DFT results

A Ga atom (neighbours O at 1.81, 1.84, 1.88 and 1.98 Å; nearest metal Zn at 2.82 Å; 2.61 Å from the defect) at interstitial H (charge +1; as a hydroxyl; nearest metals Ga at 2.5 Å, Ga at 2.6 Å, Ga at 2.6 Å, Ga at 3.1 Å and Ga at 3.2 Å) in amorphous In-Ga-Zn oxide (In:Ga:Zn = 1:4:1) was studied in HSE06 on r2SCAN geometries (remark: such values missed their lab check; a learned potential made the glass; the sign means little, as η is near 1), where its quadrupole coupling C_Q of ⁷¹Ga equals -26.3 MHz and its field-gradient asymmetry η equals 0.94. Within r2SCAN, a Ga atom (bonded to 4 O; 3.66 Å from the defect) at an O vacancy holding two H (charge +2; as one H on metal and a hydroxyl; the missing O was bonded to 1 In and 2 Zn; nearest metals Zn at 1.9 Å, Zn at 2.0 Å, In at 2.1 Å, In at 3.3 Å and Ga at 3.4 Å) in In-Ga-Zn oxide (amorphous, 3:1:2 metal atomic ratio) (remark: such values missed their lab check; a learned potential made the glass) is found to have a quadrupole coupling C_Q of ⁷¹Ga of -9.7 MHz and a field-gradient asymmetry η of 0.86.